Calculated properties

crystal & symmetry & system & theory & remark & result \\
\hline
Ni2Al3 & P-3m1 & La on Ni's site & RPBE on r2SCAN geometries & not checked against measurements & heat of solution of lanthanum (references: bulk La and bulk Ni) 2.72 eV \\
RuTi & Pm-3m, no. 221 & substitutional Sb impurity at the Ti site & r2SCAN meta-GGA & not checked against measurements & heat of solution of antimony (references: bulk Sb and bulk Ti) 1.17 eV \\
added Au atom in a-W36Si14N50 & - & geometry-optimized from the largest cavities, site average & r2SCAN meta-GGA & not checked against measurements; a learned potential made the glass; the glass settled further at some sites & insertion energy relative to bulk Au 1.23 eV \\
added Mo atom in a-Ta3N5 & - & charge q = +6, EF − E_VBM = Eg/2, mean of the per-cell minimum-energy sites & DD-PBE0 on r2SCAN geometries & not checked against measurements; a learned potential made the glass & E_sol (ref. free Mo atom) -8.69 eV \\
an extra Ir atom in amorphous SnO2 & - & charge -1, Fermi level at mid-gap, mean over cells' lowest sites & HSE06 on r2SCAN geometries & not checked against measurements; a learned potential made the glass; charge or spin leaves the guest in some cells; an electronic state is unsure & E_sol (ref. free Ir atom) -3.91 eV \\
Al2Au & Fm-3m, no. 225 & substitutional Si impurity at the Au site & RPBE on r2SCAN geometries & not checked against measurements & heat of solution of silicon (references: bulk Si and bulk Au) 1.51 eV \\
GeS2 with an amorphous structure & - & one Xe atom, min.-energy site, 1 cell, d(center–nearest atom) = 3.11 Å in pristine glass, min. contact d(Xe···Ge) = 3.43 Å & r2SCAN on r2SCAN+rVV10 geometries & not checked against measurements; a learned potential made the glass & solution energy (relative to the free gas, negative if bound) 0.23 eV \\
Ta2N & P-31m & Y on Ta's site & PBEsol on r2SCAN geometries & not checked against measurements & heat of solution of yttrium (references: bulk Y and bulk Ta) 0.51 eV \\